(701)-oriented aluminum surface in Fm-3m, stepped surface with (100) terraces, unreconstructed by LDA on rescaled PBEsol geometries (remark: not checked against measurements) → surface energy σ 1.16 J/m²; vs experiment: Al (Fm-3m): mean surface energy = 1.14 J/m² (at 23-32% of melting temperature, possibly oxidized surface, void annealing)
a free-standing (01-12) film of 8 cation layers cut from α (corundum, R-3c) Al2O3, indexed on a 4.8 × 4.8 × 13.0 Å cell, with 1 H2O taken up on each face per 24 Å² cell by one-shot HSE06 on r2SCAN+rVV10 orbitals and geometries (remark: the same calculation in r2SCAN+rVV10 missed its lab check) → surface energy σ (mean of both faces, relative to the crystal and free H2O at 0 K) 0.83 J/m², E_ads per H2O on the clean slab (negative if exothermic) -1.466 eV
unsupported (011) nanosheet comprising 8 cationic layers of orthorhombic Pca21-Hf0.5Zr0.5O2, polarization along the c axis, alternating Hf/Zr layers, per 37 Å² surface cell: 1 adsorbed H2O per side, 1 H⁺ moved from the positive to the negative side by r2SCAN on r2SCAN+rVV10 geometries (remark: not checked against measurements) → surface energy σ (mean of both faces, relative to the crystal and free H2O at 0 K) 0.83 J/m², E_rel w.r.t. monoclinic P21/c bulk and H2O(g) at 0 K 298.2 meV per cation, polymorph energy of the bulk from which the slab was cut, measured from the monoclinic (P21/c) bulk 54.6 meV per cation
isolated slab with 6 metal-atom layers built from bulk P21/c ZrO2 in the (010) orientation, with 2 NH in place of 2 O per face in a 27 Å² surface unit cell by r2SCAN+rVV10 (remark: not checked against measurements) → surface energy σ (mean of both faces, relative to the crystal and free NH3 and H2O at 0 K) 2.89 J/m², energy measured from bulk monoclinic (P21/c) and reservoirs of free NH3 and H2O at 0 K 806.3 meV per cation, reaction energy relative to the bare film per O replaced by NH, with NH3 consumed and H2O released (negative if favorable) 1.079 eV